Calculated properties

Task: estimate the PBEsol result for the band of the rock of CH3 bonded to N (mixed with the bend of OH bonded to Si; umbrella of CH3 bonded to Si; the highest in wavenumber of 4 such; one mode per cell) at the reacting site after the step O-H* + SiMe2(NMe2)2 → O-SiMe2(NMe2)* + HNMe2 on Q³ α-cristobalite SiO2(101) surface (4.9 SiOH nm⁻²) (1.6 nm² cell) (remark: not checked against measurements; the product may have lower forms; rough, from few k-points).
Answer: infrared intensity (per cell, summed over both in-plane directions) 56 km/mol

Q: What does rev-vdW-DF2 give for the band of the Si-Cl stretch of Cl bonded to Si (one mode per cell) at the reacting site before the step SiH2Cl* → SiH* + HCl(g) (at two bonded surface atoms (Si-SiH2Cl and Si-H)) on H-terminated Si(110) (apart from the reaction site) (1.3 nm² cell) (remark: not checked against measurements)?
A: The infrared intensity (per cell, field normal to the surface) is 25 km/mol.

Task: estimate the PBEsol result for the band of the C-H stretch of CH3 bonded to N (the highest in wavenumber of 3 such; one mode per cell) at the reacting site after the step N-H* + SiMe2(NMe2)2 → N-SiMe(NMe2)2* + CH4 on NH2/NH-terminated β-Si3N4(0001) (6.0 NH2 nm⁻², 6.0 NH nm⁻²) (1.5 nm² cell) (remark: not checked against measurements; the product may have lower forms; rough, from few k-points).
Answer: infrared intensity (per cell, summed over both in-plane directions) 0.5 km/mol